First-principles data

ωB97M-V/C-PCM//B3LYP-D4 run on the aqueous reaction HF + [Si(O)(OH)2(OSiH3)]⁻ → SiH3(OH) + [Si(O)F(OH)2]⁻, undissociated molecules at 1 mol/L in pure water, no explicit solvent (remark: checked against only a few measurements; continuum solvation is poor at so high a charge) finished: Gibbs free energy of reaction at 25 °C = -41.9 kJ/mol
DLPNO-CCSD(T)/CBS//B3LYP-D4 plus ωB97M-V/SMD solvation run on the aqueous reaction SiH2F(SiH3) + H2O → SiH2F(OH) + SiH4, undissociated molecules at 1 mol/L in pure water, no explicit solvent (remark: checked against only a few measurements) finished: Gibbs free energy of reaction at 25 °C = -116.6 kJ/mol
ωB97M-V/C-PCM//B3LYP-D4 run on the aqueous reaction H2O2 + Si(GeH3)(OSiH3)3 → H2O + Si(OGeH3)(OSiH3)3, undissociated molecules at 1 mol/L in pure water, no explicit solvent (remark: checked against only a few measurements) finished: Gibbs free energy of reaction at 25 °C = -470.5 kJ/mol
ωB97M-V/SMD//B3LYP-D4 run on the aqueous reaction HF + Ge(OH)3(NH2) → NH3 + GeF(OH)3, undissociated molecules at 1 mol/L in pure water, no explicit solvent (remark: checked against only a few measurements; the continuum hydrates HF too weakly) finished: Gibbs free energy of reaction at 25 °C = -44.2 kJ/mol, reaction electronic energy = -41.5 kJ/mol
ωB97M-V/SMD//B3LYP-D4 run on aqueous reaction CH3C(O)OOH + H14Si9 (SMILES [SiH2]1[SiH]2[SiH2][SiH]3[SiH2][SiH]1[SiH2][SiH]3[SiH2]2) → CH3COOH + H14OSi9 (SMILES O1[SiH]2[SiH2][SiH]3[SiH2][SiH]1[SiH2][SiH]([SiH2]2)[SiH2]3), undissociated molecules at 1 mol/L in pure water, no explicit solvent (remark: checked against only a few measurements) finished: Gibbs free energy of reaction at 25 °C = -473.5 kJ/mol, reaction electronic energy = -480.5 kJ/mol
ωB97M-V/C-PCM//B3LYP-D4 run on CH3C(O)OOH + GeF(GeH3)3 → CH3COOH + GeF(GeH3)2(OGeH3) (in water), undissociated molecules at 1 mol/L in pure water, no explicit solvent (remark: checked against only a few measurements) finished: Gibbs free energy of reaction at 25 °C = -363.0 kJ/mol
PBE0-D3(BJ)/SMD//B3LYP-D4 run on the aqueous reaction HF + Si(OH)(NH2)2(N(SiH3)2) → SiF(OH)(NH2)2 + SiH3(NHSiH3), undissociated molecules at 1 mol/L in pure water, no explicit solvent (remark: checked against only a few measurements; the continuum hydrates HF too weakly) finished: Gibbs free energy of reaction at 25 °C = -77.9 kJ/mol
PBE0-D3(BJ)/SMD//B3LYP-D4 run on the aqueous reaction SiF3(OSiF3) + H2O → SiF3(OH) + SiF3(OH), undissociated molecules at 1 mol/L in pure water, no explicit solvent (remark: checked against only a few measurements) finished: Gibbs free energy of reaction at 25 °C = -14.6 kJ/mol